Calculated properties

Compound & Space group & Method & Energy of formation [eV/atom] \\
\hline
orthorhombic AgAl4Te7 & Pmn21, #31 & r2SCAN+rVV10 & -0.35 \\
orthorhombic EuCu2 & Imma, #74 & r2SCAN & -0.11 \\